Relaxed structures from a DFT study of Al(N(CH3)2)Cp adsorbed on Al/Cu-terminated η2-CuAl(001) (axes b < c < a)

They can include metastable forms and reference structures, such as a clean host or a free molecule. Learned potentials proposed many of the starting structures, and made any amorphous part.

A slab (Al61C7Cu55H11N), relaxed in rev-vdW-DF2 with the first 80 atoms held:
135
Lattice="11.861 0 0 -5.7262 10.3872 0 0 0 30" pbc="T T F"
Al 3.222 1.439 6
Cu 5.719 1.651 6.026
Al -0.295 3.516 6
Cu 2.202 3.728 6.026
Al 8.048 5.594 6
Cu -1.315 5.806 6.026
Al 4.531 7.671 6
Cu 7.028 7.883 6.026
Al 1.013 9.749 6
Cu 3.511 9.961 6.026
Al 8.217 1.863 6.053
Al 4.699 3.94 6.053
Al 1.182 6.018 6.053
Al -2.335 8.095 6.053
Al 6.008 10.173 6.053
Cu 1.074 1.818 7.314
Cu 9.417 3.895 7.314
Cu 5.9 5.973 7.314
Cu 2.382 8.05 7.314
Cu -1.135 10.128 7.314
Cu 10.333 1.429 7.399
Cu 6.815 3.507 7.399
Cu 3.298 5.584 7.399
Cu -0.219 7.662 7.399
Cu -3.737 9.739 7.399
Al 5.745 1.694 8.638
Al 2.228 3.772 8.638
Al -1.29 5.849 8.638
Al 7.054 7.926 8.638
Al 3.536 10.004 8.638
Al 2.954 0.985 8.86
Al -0.563 3.063 8.86
Al 7.78 5.14 8.86
Al 4.263 7.217 8.86
Al 0.745 9.295 8.86
Al 0.163 0.276 9.083
Al 8.507 2.353 9.083
Al 4.989 4.431 9.083
Al 1.472 6.508 9.083
Al -2.046 8.586 9.083
Cu 7.436 0.541 10.321
Cu 3.919 2.618 10.321
Cu 0.401 4.696 10.321
Cu -3.116 6.773 10.321
Cu 5.227 8.851 10.321
Cu 4.834 0.152 10.406
Cu 1.317 2.229 10.406
Cu -2.201 4.307 10.406
Cu 6.143 6.384 10.406
Cu 2.625 8.462 10.406
Al 9.552 0.107 11.668
Cu 0.189 0.319 11.694
Al 2.686 0.531 11.72
Al 6.035 2.185 11.668
Cu 8.532 2.397 11.694
Al -0.832 2.608 11.72
Al 2.517 4.262 11.668
Cu 5.015 4.474 11.694
Al 7.512 4.686 11.72
Al -1 6.34 11.668
Cu 1.497 6.551 11.694
Al 3.995 6.763 11.72
Al -4.518 8.417 11.668
Cu -2.02 8.629 11.694
Al 0.477 8.841 11.72
Cu 7.404 0.486 12.982
Cu 3.886 2.564 12.982
Cu 0.369 4.641 12.982
Cu -3.148 6.718 12.982
Cu 5.195 8.796 12.982
Cu 4.802 0.097 13.067
Cu 1.284 2.175 13.067
Cu -2.233 4.252 13.067
Cu 6.111 6.33 13.067
Cu 2.593 8.407 13.067
Al 0.214 0.362 14.305
Al 8.557 2.44 14.305
Al 5.04 4.517 14.305
Al 1.523 6.595 14.305
Al -1.995 8.672 14.305
Al 5.78 1.756 14.524
Al 2.281 3.857 14.502
Al 7.087 8.003 14.506
Al 3.583 10.075 14.51
Al -1.275 5.863 14.635
Al 2.976 1.034 14.733
Al -0.507 3.076 14.741
Al 7.758 5.184 14.723
Al 4.289 7.259 14.738
Al 0.775 9.343 14.773
Cu 10.232 1.282 16.072
Cu 6.736 3.347 16.063
Cu 3.204 5.45 16.075
Cu -2.868 7.179 16.098
Cu -0.261 7.517 16.123
Cu -3.814 9.592 16.055
Cu 7.671 0.942 16.174
Cu 4.184 3.045 16.154
Cu 0.647 5.139 16.157
Cu 5.489 9.287 16.165
Al 0.57 0.978 17.12
Al 8.934 3.082 17.131
Al 5.407 5.125 17.117
Cu 3.031 1.142 17.224
Cu -0.485 3.217 17.228
Al 1.984 3.368 17.228
Cu 7.863 5.28 17.217
Cu 4.396 7.354 17.228
Al 3.256 9.526 17.223
Al 5.493 1.26 17.295
Al 6.851 7.526 17.271
Al -1.701 9.265 17.256
Cu 0.794 9.396 17.324
Al 1.949 7.082 17.467
Al -1.53 5.508 17.58
Al -0.389 7.372 18.959
H 0.929 4.765 19.424
N 1.454 6.825 19.401
H -2.295 10.116 19.674
H 2.622 5.114 19.91
H -4.326 8.37 19.903
H 2.114 8.784 19.92
C 1.576 5.467 19.969
C -2.23 9.089 20.033
C -3.301 8.209 20.241
H 3.279 7.484 20.296
C 2.208 7.749 20.281
C -1.048 8.502 20.634
H -0.171 9.077 20.936
H 1.273 5.462 21.031
C -2.838 7.084 20.956
H 8.434 6.205 21.21
C -1.474 7.26 21.229
H 1.82 7.694 21.314
H -0.838 6.578 21.792

A slab (Al61C7Cu55H11N), relaxed in rev-vdW-DF2 with the first 80 atoms held:
135
Lattice="11.861 0 0 -5.7262 10.3872 0 0 0 30" pbc="T T F"
Al 3.222 1.439 6
Cu 5.719 1.651 6.026
Al -0.295 3.516 6
Cu 2.202 3.728 6.026
Al 8.048 5.594 6
Cu -1.315 5.806 6.026
Al 4.531 7.671 6
Cu 7.028 7.883 6.026
Al 1.013 9.749 6
Cu 3.511 9.961 6.026
Al 8.217 1.863 6.053
Al 4.699 3.94 6.053
Al 1.182 6.018 6.053
Al -2.335 8.095 6.053
Al 6.008 10.173 6.053
Cu 1.074 1.818 7.314
Cu 9.417 3.895 7.314
Cu 5.9 5.973 7.314
Cu 2.382 8.05 7.314
Cu -1.135 10.128 7.314
Cu 10.333 1.429 7.399
Cu 6.815 3.507 7.399
Cu 3.298 5.584 7.399
Cu -0.219 7.662 7.399
Cu -3.737 9.739 7.399
Al 5.745 1.694 8.638
Al 2.228 3.772 8.638
Al -1.29 5.849 8.638
Al 7.054 7.926 8.638
Al 3.536 10.004 8.638
Al 2.954 0.985 8.86
Al -0.563 3.063 8.86
Al 7.78 5.14 8.86
Al 4.263 7.217 8.86
Al 0.745 9.295 8.86
Al 0.163 0.276 9.083
Al 8.507 2.353 9.083
Al 4.989 4.431 9.083
Al 1.472 6.508 9.083
Al -2.046 8.586 9.083
Cu 7.436 0.541 10.321
Cu 3.919 2.618 10.321
Cu 0.401 4.696 10.321
Cu -3.116 6.773 10.321
Cu 5.227 8.851 10.321
Cu 4.834 0.152 10.406
Cu 1.317 2.229 10.406
Cu -2.201 4.307 10.406
Cu 6.143 6.384 10.406
Cu 2.625 8.462 10.406
Al 9.552 0.107 11.668
Cu 0.189 0.319 11.694
Al 2.686 0.531 11.72
Al 6.035 2.185 11.668
Cu 8.532 2.397 11.694
Al -0.832 2.608 11.72
Al 2.517 4.262 11.668
Cu 5.015 4.474 11.694
Al 7.512 4.686 11.72
Al -1 6.34 11.668
Cu 1.497 6.551 11.694
Al 3.995 6.763 11.72
Al -4.518 8.417 11.668
Cu -2.02 8.629 11.694
Al 0.477 8.841 11.72
Cu 7.404 0.486 12.982
Cu 3.886 2.564 12.982
Cu 0.369 4.641 12.982
Cu -3.148 6.718 12.982
Cu 5.195 8.796 12.982
Cu 4.802 0.097 13.067
Cu 1.284 2.175 13.067
Cu -2.233 4.252 13.067
Cu 6.111 6.33 13.067
Cu 2.593 8.407 13.067
Al 0.214 0.362 14.305
Al 8.557 2.44 14.305
Al 5.04 4.517 14.305
Al 1.523 6.595 14.305
Al -1.995 8.672 14.305
Al 5.785 1.754 14.529
Al 2.263 3.836 14.534
Al -1.251 5.914 14.526
Al 7.08 7.954 14.597
Al 3.56 10.049 14.578
Al 2.977 1.029 14.738
Al -0.535 3.103 14.739
Al 7.837 5.161 14.739
Al 0.737 9.346 14.729
Al 4.283 7.275 14.765
Cu 10.296 1.275 16.085
Cu 6.737 3.362 16.055
Cu 3.214 5.443 16.077
Cu -0.307 7.52 16.061
Cu 5.488 9.277 16.098
Cu -3.852 9.634 16.078
Cu 7.699 0.981 16.175
Cu 4.178 3.061 16.165
Cu 0.668 5.139 16.177
Cu -2.859 7.213 16.17
Al 8.942 3.061 17.095
Al 5.439 5.169 17.102
Al 1.895 7.245 17.132
Al -1.639 9.307 17.093
Cu 3.042 1.141 17.228
Cu -0.467 3.214 17.226
Cu 7.883 5.283 17.241
Cu 4.353 7.374 17.25
Cu 0.815 9.453 17.225
Al 5.518 1.313 17.305
Al 1.97 3.33 17.275
Al -1.513 5.468 17.308
Al 3.278 9.669 17.421
Al 0.525 0.883 17.489
Al 6.928 7.568 17.509
Al 5.287 8.97 19.025
N 0.144 0.265 19.362
H 10.247 1.442 19.618
H -3.715 9.656 19.603
H 2.219 6.074 19.979
C 1.394 0.014 20.124
C -0.651 1.265 20.118
H 1.979 0.945 20.227
H -0.109 2.225 20.18
C 2.807 6.939 20.29
H 4.859 6.1 20.395
C 4.182 6.947 20.494
H 1.249 8.54 20.491
C 2.292 8.238 20.579
C 4.582 8.291 20.877
C 3.344 9.06 20.952
H 11.02 0.909 21.145
H -4.565 10.025 21.136
H 3.263 10.097 21.271
H 5.427 8.472 21.551

A slab (Al61C7Cu55H11N), relaxed in rev-vdW-DF2 with the first 80 atoms held:
135
Lattice="11.861 0 0 -5.7262 10.3872 0 0 0 30" pbc="T T F"
Al 3.222 1.439 6
Cu 5.719 1.651 6.026
Al -0.295 3.516 6
Cu 2.202 3.728 6.026
Al 8.048 5.594 6
Cu -1.315 5.806 6.026
Al 4.531 7.671 6
Cu 7.028 7.883 6.026
Al 1.013 9.749 6
Cu 3.511 9.961 6.026
Al 8.217 1.863 6.053
Al 4.699 3.94 6.053
Al 1.182 6.018 6.053
Al -2.335 8.095 6.053
Al 6.008 10.173 6.053
Cu 1.074 1.818 7.314
Cu 9.417 3.895 7.314
Cu 5.9 5.973 7.314
Cu 2.382 8.05 7.314
Cu -1.135 10.128 7.314
Cu 10.333 1.429 7.399
Cu 6.815 3.507 7.399
Cu 3.298 5.584 7.399
Cu -0.219 7.662 7.399
Cu -3.737 9.739 7.399
Al 5.745 1.694 8.638
Al 2.228 3.772 8.638
Al -1.29 5.849 8.638
Al 7.054 7.926 8.638
Al 3.536 10.004 8.638
Al 2.954 0.985 8.86
Al -0.563 3.063 8.86
Al 7.78 5.14 8.86
Al 4.263 7.217 8.86
Al 0.745 9.295 8.86
Al 0.163 0.276 9.083
Al 8.507 2.353 9.083
Al 4.989 4.431 9.083
Al 1.472 6.508 9.083
Al -2.046 8.586 9.083
Cu 7.436 0.541 10.321
Cu 3.919 2.618 10.321
Cu 0.401 4.696 10.321
Cu -3.116 6.773 10.321
Cu 5.227 8.851 10.321
Cu 4.834 0.152 10.406
Cu 1.317 2.229 10.406
Cu -2.201 4.307 10.406
Cu 6.143 6.384 10.406
Cu 2.625 8.462 10.406
Al 9.552 0.107 11.668
Cu 0.189 0.319 11.694
Al 2.686 0.531 11.72
Al 6.035 2.185 11.668
Cu 8.532 2.397 11.694
Al -0.832 2.608 11.72
Al 2.517 4.262 11.668
Cu 5.015 4.474 11.694
Al 7.512 4.686 11.72
Al -1 6.34 11.668
Cu 1.497 6.551 11.694
Al 3.995 6.763 11.72
Al -4.518 8.417 11.668
Cu -2.02 8.629 11.694
Al 0.477 8.841 11.72
Cu 7.404 0.486 12.982
Cu 3.886 2.564 12.982
Cu 0.369 4.641 12.982
Cu -3.148 6.718 12.982
Cu 5.195 8.796 12.982
Cu 4.802 0.097 13.067
Cu 1.284 2.175 13.067
Cu -2.233 4.252 13.067
Cu 6.111 6.33 13.067
Cu 2.593 8.407 13.067
Al 0.214 0.362 14.305
Al 8.557 2.44 14.305
Al 5.04 4.517 14.305
Al 1.523 6.595 14.305
Al -1.995 8.672 14.305
Al 5.781 1.755 14.538
Al 2.268 3.842 14.53
Al -1.237 5.898 14.545
Al 7.085 8.017 14.513
Al 3.571 10.078 14.537
Al -0.517 3.096 14.737
Al 2.984 1.04 14.765
Al 7.798 5.201 14.775
Al 4.301 7.276 14.763
Al 0.785 9.351 14.77
Cu 6.729 3.379 16.04
Cu 10.239 1.307 16.076
Cu 3.213 5.458 16.062
Cu -2.847 7.193 16.142
Cu -0.306 7.531 16.082
Cu -3.829 9.601 16.088
Cu 7.702 1.015 16.218
Cu 4.171 3.071 16.189
Cu 0.657 5.161 16.196
Cu 5.483 9.302 16.188
Al 0.58 1.028 17.108
Al 8.946 3.147 17.133
Al 5.404 5.154 17.125
Al 1.903 7.247 17.115
Al -1.606 9.354 17.062
Cu -0.49 3.258 17.227
Cu 3.036 1.164 17.275
Al 5.518 1.338 17.327
Al 1.983 3.409 17.31
Cu 7.845 5.319 17.293
Cu 4.361 7.381 17.275
Al 6.828 7.547 17.309
Cu 0.844 9.473 17.276
Al 3.311 9.628 17.318
Al -1.43 5.594 17.499
H -2.56 7.764 19.4
Al 8.515 4.974 19.508
N -1.554 5.892 19.484
H -0.797 7.881 19.691
H -0.323 4.225 19.948
C -1.707 7.296 19.918
H 5.466 3.424 20.067
H 0.502 5.801 20.051
H 7.686 1.917 20.164
C -0.451 5.275 20.247
C 7.567 2.91 20.595
C 6.398 3.697 20.56
H -1.889 7.352 21.007
C 6.676 4.937 21.171
C 8.592 3.651 21.251
H -0.653 5.325 21.332
H 5.99 5.778 21.259
H 9.583 3.288 21.512
C 8.031 4.927 21.618
H 8.521 5.694 22.215

A slab (Al61C7Cu55H11N), relaxed in rev-vdW-DF2 with the first 80 atoms held:
135
Lattice="11.861 0 0 -5.7262 10.3872 0 0 0 30" pbc="T T F"
Al 3.222 1.439 6
Cu 5.719 1.651 6.026
Al -0.295 3.516 6
Cu 2.202 3.728 6.026
Al 8.048 5.594 6
Cu -1.315 5.806 6.026
Al 4.531 7.671 6
Cu 7.028 7.883 6.026
Al 1.013 9.749 6
Cu 3.511 9.961 6.026
Al 8.217 1.863 6.053
Al 4.699 3.94 6.053
Al 1.182 6.018 6.053
Al -2.335 8.095 6.053
Al 6.008 10.173 6.053
Cu 1.074 1.818 7.314
Cu 9.417 3.895 7.314
Cu 5.9 5.973 7.314
Cu 2.382 8.05 7.314
Cu -1.135 10.128 7.314
Cu 10.333 1.429 7.399
Cu 6.815 3.507 7.399
Cu 3.298 5.584 7.399
Cu -0.219 7.662 7.399
Cu -3.737 9.739 7.399
Al 5.745 1.694 8.638
Al 2.228 3.772 8.638
Al -1.29 5.849 8.638
Al 7.054 7.926 8.638
Al 3.536 10.004 8.638
Al 2.954 0.985 8.86
Al -0.563 3.063 8.86
Al 7.78 5.14 8.86
Al 4.263 7.217 8.86
Al 0.745 9.295 8.86
Al 0.163 0.276 9.083
Al 8.507 2.353 9.083
Al 4.989 4.431 9.083
Al 1.472 6.508 9.083
Al -2.046 8.586 9.083
Cu 7.436 0.541 10.321
Cu 3.919 2.618 10.321
Cu 0.401 4.696 10.321
Cu -3.116 6.773 10.321
Cu 5.227 8.851 10.321
Cu 4.834 0.152 10.406
Cu 1.317 2.229 10.406
Cu -2.201 4.307 10.406
Cu 6.143 6.384 10.406
Cu 2.625 8.462 10.406
Al 9.552 0.107 11.668
Cu 0.189 0.319 11.694
Al 2.686 0.531 11.72
Al 6.035 2.185 11.668
Cu 8.532 2.397 11.694
Al -0.832 2.608 11.72
Al 2.517 4.262 11.668
Cu 5.015 4.474 11.694
Al 7.512 4.686 11.72
Al -1 6.34 11.668
Cu 1.497 6.551 11.694
Al 3.995 6.763 11.72
Al -4.518 8.417 11.668
Cu -2.02 8.629 11.694
Al 0.477 8.841 11.72
Cu 7.404 0.486 12.982
Cu 3.886 2.564 12.982
Cu 0.369 4.641 12.982
Cu -3.148 6.718 12.982
Cu 5.195 8.796 12.982
Cu 4.802 0.097 13.067
Cu 1.284 2.175 13.067
Cu -2.233 4.252 13.067
Cu 6.111 6.33 13.067
Cu 2.593 8.407 13.067
Al 0.214 0.362 14.305
Al 8.557 2.44 14.305
Al 5.04 4.517 14.305
Al 1.523 6.595 14.305
Al -1.995 8.672 14.305
Al 2.266 3.837 14.526
Al -1.251 5.911 14.534
Al 7.086 7.991 14.529
Al 5.756 1.732 14.596
Al 3.563 10.046 14.579
Al 2.945 1.045 14.739
Al -0.542 3.107 14.739
Al 7.808 5.181 14.738
Al 4.312 7.235 14.729
Al 0.786 9.341 14.765
Cu 7.683 0.975 16.097
Cu 10.214 1.323 16.086
Cu 6.779 3.356 16.077
Cu 3.216 5.44 16.061
Cu -0.303 7.52 16.077
Cu -3.826 9.601 16.055
Cu 4.178 3.057 16.169
Cu 0.659 5.144 16.177
Cu -2.855 7.215 16.165
Cu 5.484 9.294 16.176
Al 0.572 1 17.096
Al 5.424 5.136 17.093
Al 1.911 7.235 17.131
Al -1.618 9.336 17.101
Cu 3.029 1.145 17.241
Cu -0.479 3.221 17.227
Cu 7.874 5.293 17.229
Cu 4.365 7.355 17.227
Cu 0.838 9.451 17.25
Al 2.001 3.393 17.308
Al -1.554 5.411 17.275
Al 6.828 7.544 17.305
Al 3.365 9.617 17.425
Al 5.491 1.413 17.505
Al 8.863 2.963 17.49
Al 7.506 0.653 19.027
N 8.505 2.331 19.363
H 10.381 1.354 19.617
H 6.735 3.491 19.605
H 0.653 6.988 19.979
C 9.764 2.113 20.119
C 7.685 3.307 20.126
H -1.515 3.049 20.183
H 8.221 4.267 20.229
C 1.14 7.911 20.295
H -0.562 9.331 20.395
H 3.284 7.284 20.503
C 0.503 9.129 20.497
C 2.529 8.063 20.589
C 1.502 10.112 20.884
C 2.761 9.378 20.964
H 9.542 1.773 21.145
H 7.468 2.922 21.138
H 3.714 9.792 21.287
H 6.992 0.559 21.555

A slab (Al61C7Cu55H11N), relaxed in rev-vdW-DF2 with the first 80 atoms held:
135
Lattice="11.861 0 0 -5.7262 10.3872 0 0 0 30" pbc="T T F"
Al 3.222 1.439 6
Cu 5.719 1.651 6.026
Al -0.295 3.516 6
Cu 2.202 3.728 6.026
Al 8.048 5.594 6
Cu -1.315 5.806 6.026
Al 4.531 7.671 6
Cu 7.028 7.883 6.026
Al 1.013 9.749 6
Cu 3.511 9.961 6.026
Al 8.217 1.863 6.053
Al 4.699 3.94 6.053
Al 1.182 6.018 6.053
Al -2.335 8.095 6.053
Al 6.008 10.173 6.053
Cu 1.074 1.818 7.314
Cu 9.417 3.895 7.314
Cu 5.9 5.973 7.314
Cu 2.382 8.05 7.314
Cu -1.135 10.128 7.314
Cu 10.333 1.429 7.399
Cu 6.815 3.507 7.399
Cu 3.298 5.584 7.399
Cu -0.219 7.662 7.399
Cu -3.737 9.739 7.399
Al 5.745 1.694 8.638
Al 2.228 3.772 8.638
Al -1.29 5.849 8.638
Al 7.054 7.926 8.638
Al 3.536 10.004 8.638
Al 2.954 0.985 8.86
Al -0.563 3.063 8.86
Al 7.78 5.14 8.86
Al 4.263 7.217 8.86
Al 0.745 9.295 8.86
Al 0.163 0.276 9.083
Al 8.507 2.353 9.083
Al 4.989 4.431 9.083
Al 1.472 6.508 9.083
Al -2.046 8.586 9.083
Cu 7.436 0.541 10.321
Cu 3.919 2.618 10.321
Cu 0.401 4.696 10.321
Cu -3.116 6.773 10.321
Cu 5.227 8.851 10.321
Cu 4.834 0.152 10.406
Cu 1.317 2.229 10.406
Cu -2.201 4.307 10.406
Cu 6.143 6.384 10.406
Cu 2.625 8.462 10.406
Al 9.552 0.107 11.668
Cu 0.189 0.319 11.694
Al 2.686 0.531 11.72
Al 6.035 2.185 11.668
Cu 8.532 2.397 11.694
Al -0.832 2.608 11.72
Al 2.517 4.262 11.668
Cu 5.015 4.474 11.694
Al 7.512 4.686 11.72
Al -1 6.34 11.668
Cu 1.497 6.551 11.694
Al 3.995 6.763 11.72
Al -4.518 8.417 11.668
Cu -2.02 8.629 11.694
Al 0.477 8.841 11.72
Cu 7.404 0.486 12.982
Cu 3.886 2.564 12.982
Cu 0.369 4.641 12.982
Cu -3.148 6.718 12.982
Cu 5.195 8.796 12.982
Cu 4.802 0.097 13.067
Cu 1.284 2.175 13.067
Cu -2.233 4.252 13.067
Cu 6.111 6.33 13.067
Cu 2.593 8.407 13.067
Al 0.214 0.362 14.305
Al 8.557 2.44 14.305
Al 5.04 4.517 14.305
Al 1.523 6.595 14.305
Al -1.995 8.672 14.305
Al 5.78 1.768 14.529
Al 2.276 3.861 14.514
Al -1.25 5.911 14.531
Al 7.119 7.996 14.497
Al 3.559 10.094 14.501
Al 7.801 5.184 14.743
Al 2.981 1.039 14.771
Al -0.526 3.112 14.766
Al 4.3 7.262 14.79
Al 0.785 9.345 14.762
Cu 10.237 1.284 16.08
Cu 6.697 3.381 16.087
Cu 3.251 5.43 16.091
Cu -0.299 7.52 16.072
Cu 5.462 9.271 16.096
Cu -3.838 9.585 16.088
Cu 7.677 0.983 16.169
Cu 4.16 3.043 16.173
Cu 0.656 5.138 16.191
Cu -2.859 7.209 16.175
Al 0.56 0.968 17.138
Al 8.906 3.077 17.103
Al 1.895 7.213 17.146
Al -1.623 9.299 17.119
Al 1.964 3.348 17.247
Cu 7.838 5.293 17.232
Al 6.768 7.463 17.215
Cu 3.029 1.122 17.28
Al 5.503 1.305 17.305
Cu -0.495 3.212 17.273
Al -1.542 5.455 17.306
Cu 4.321 7.387 17.314
Cu 0.838 9.446 17.27
Al 3.299 9.627 17.286
Al 5.32 4.964 17.472
N 5.101 4.945 19.48
H 2.975 4.97 19.51
Al 5.088 6.946 19.492
H 3.702 3.363 19.809
H 7.171 4.632 19.837
H 6.16 3.174 20.032
C 3.811 4.445 20
H -4.486 9.282 20.047
H 10.684 0.056 20.168
C 6.198 4.266 20.199
C 6.488 8.868 20.525
C 5.223 9.481 20.602
H 3.735 4.612 21.09
C 6.408 7.582 21.132
C 4.334 8.594 21.242
H 6.125 4.449 21.287
H 7.238 6.904 21.317
H 3.273 8.761 21.416
C 5.051 7.411 21.594
H 4.683 6.59 22.207

A slab (Al61C7Cu55H11N), relaxed in rev-vdW-DF2 with the first 80 atoms held:
135
Lattice="11.861 0 0 -5.7262 10.3872 0 0 0 30" pbc="T T F"
Al 3.222 1.439 6
Cu 5.719 1.651 6.026
Al -0.295 3.516 6
Cu 2.202 3.728 6.026
Al 8.048 5.594 6
Cu -1.315 5.806 6.026
Al 4.531 7.671 6
Cu 7.028 7.883 6.026
Al 1.013 9.749 6
Cu 3.511 9.961 6.026
Al 8.217 1.863 6.053
Al 4.699 3.94 6.053
Al 1.182 6.018 6.053
Al -2.335 8.095 6.053
Al 6.008 10.173 6.053
Cu 1.074 1.818 7.314
Cu 9.417 3.895 7.314
Cu 5.9 5.973 7.314
Cu 2.382 8.05 7.314
Cu -1.135 10.128 7.314
Cu 10.333 1.429 7.399
Cu 6.815 3.507 7.399
Cu 3.298 5.584 7.399
Cu -0.219 7.662 7.399
Cu -3.737 9.739 7.399
Al 5.745 1.694 8.638
Al 2.228 3.772 8.638
Al -1.29 5.849 8.638
Al 7.054 7.926 8.638
Al 3.536 10.004 8.638
Al 2.954 0.985 8.86
Al -0.563 3.063 8.86
Al 7.78 5.14 8.86
Al 4.263 7.217 8.86
Al 0.745 9.295 8.86
Al 0.163 0.276 9.083
Al 8.507 2.353 9.083
Al 4.989 4.431 9.083
Al 1.472 6.508 9.083
Al -2.046 8.586 9.083
Cu 7.436 0.541 10.321
Cu 3.919 2.618 10.321
Cu 0.401 4.696 10.321
Cu -3.116 6.773 10.321
Cu 5.227 8.851 10.321
Cu 4.834 0.152 10.406
Cu 1.317 2.229 10.406
Cu -2.201 4.307 10.406
Cu 6.143 6.384 10.406
Cu 2.625 8.462 10.406
Al 9.552 0.107 11.668
Cu 0.189 0.319 11.694
Al 2.686 0.531 11.72
Al 6.035 2.185 11.668
Cu 8.532 2.397 11.694
Al -0.832 2.608 11.72
Al 2.517 4.262 11.668
Cu 5.015 4.474 11.694
Al 7.512 4.686 11.72
Al -1 6.34 11.668
Cu 1.497 6.551 11.694
Al 3.995 6.763 11.72
Al -4.518 8.417 11.668
Cu -2.02 8.629 11.694
Al 0.477 8.841 11.72
Cu 7.404 0.486 12.982
Cu 3.886 2.564 12.982
Cu 0.369 4.641 12.982
Cu -3.148 6.718 12.982
Cu 5.195 8.796 12.982
Cu 4.802 0.097 13.067
Cu 1.284 2.175 13.067
Cu -2.233 4.252 13.067
Cu 6.111 6.33 13.067
Cu 2.593 8.407 13.067
Al 0.214 0.362 14.305
Al 8.557 2.44 14.305
Al 5.04 4.517 14.305
Al 1.523 6.595 14.305
Al -1.995 8.672 14.305
Al 5.788 1.756 14.518
Al 2.291 3.848 14.504
Al 3.584 10.073 14.504
Al -1.249 5.902 14.585
Al 7.04 7.948 14.589
Al 2.985 1.036 14.705
Al -0.522 3.085 14.737
Al 7.797 5.15 14.709
Al 4.255 7.279 14.731
Al 0.764 9.329 14.787
Cu -3.804 9.617 15.956
Cu 10.232 1.272 16.056
Cu 6.731 3.342 16.061
Cu 0.666 5.124 16.129
Cu 3.222 5.454 16.064
Cu -2.886 7.185 16.071
Cu 7.66 0.917 16.172
Cu 4.205 3.067 16.165
Cu -0.306 7.511 16.205
Cu 5.515 9.284 16.167
Al 0.576 0.948 17.109
Al 8.922 3.057 17.108
Al 5.454 5.183 17.116
Cu 3.014 1.171 17.165
Cu -0.479 3.183 17.216
Al 1.993 3.373 17.226
Cu 7.872 5.287 17.18
Cu 4.466 7.369 17.213
Al 3.278 9.525 17.229
Al 5.457 1.201 17.26
Cu 0.77 9.371 17.345
Al -1.531 5.447 17.394
Al 2.017 7.083 17.462
Al -1.886 9.244 17.511
Al 6.986 7.713 17.604
Al -0.322 7.305 18.828
H 1.087 4.706 19.386
N 1.488 6.792 19.38
C -4.055 8.223 19.434
C -2.629 8.836 19.391
H -2.618 9.846 19.835
H 1.962 8.799 19.92
H -4.812 8.904 19.87
H 2.707 5.157 20.014
C 1.642 5.451 19.975
C 7.976 6.976 20.225
C -1.705 7.873 20.187
C 2.107 7.777 20.3
H 7.152 6.293 20.448
H 3.192 7.593 20.398
C -2.607 6.773 20.619
H 1.243 5.437 21.005
H -1.175 8.357 21.029
H -2.266 5.901 21.183
H 1.645 7.704 21.3
